Computed values

## HgNa₂SSe₃Si in #8
HSE06 results
theoretical bandgap energy: 1.61 eV

## ZrTi2MoN4 in R3m
r2SCAN results
theoretical bandgap energy: 0.00 eV

## Hg₃Mg₃Se₄Te₂ in #156, 2 GPa
r2SCAN0 results
theoretical bandgap energy: 1.28 eV

## Fe3Ni5 in R-3m, at 5 GPa
PBEsol results
theoretical bandgap energy: 0.00 eV

## In₃Se₄ in #166
r2SCAN-L results
theoretical bandgap energy: 0.00 eV
observed: In3Se4 (phase not stated): optical gap = 0.55 eV (approximate, self-doped n-type)

## carbon dioxide-III in #64, 2 GPa
DD-RSH-CAM results
theoretical bandgap energy: 12.04 eV

## BaH₃In₃Ra₂Si₃ in #146
HSE06 results
theoretical bandgap energy: 1.03 eV

## AlTa in #123
r2SCAN+SOC results
theoretical bandgap energy: 0.00 eV
observed: AlTa (phase not stated): band gap = 0 eV (metallic, no gap)

## krypton in #225, biaxially strained by +2% in the (111) plane
r2SCAN+D3(BJ) results
theoretical bandgap energy: 8.00 eV
observed: unstrained Kr (solid, Fm-3m): band gap = 11.7 eV

## chalcopyrite copper gallium sulfide in #122, ε_[110] = -3%, uniaxial
SCAN0 results
theoretical bandgap energy: 3.14 eV
observed: unstrained CuGaS2 (chalcopyrite, I-42d): band gap = 2.38 eV (298 K)

## C₁₀H₇F₂N₃O in #2, 1.5 GPa
HSE06+D3 results
theoretical bandgap energy: 4.16 eV

## In3GaSb4 in I-42m, +2% uniaxial strain along [110]
HSEsol results
remark: doubtful: the gap is so narrow that the bands may be crossed or inverted
theoretical bandgap energy: 0.12 eV

## AgBr₂H in #140
DD-RSH-CAM results
theoretical bandgap energy: 3.55 eV

## GaHf₆InN in #216
MVS results
theoretical bandgap energy: 0.00 eV

## ZnPt4Ni2Pd2 in Imm2
HSE06 results
theoretical bandgap energy: 0.00 eV

## Al₃As₃GaSb in #156
MS1 results
theoretical bandgap energy: 0.28 eV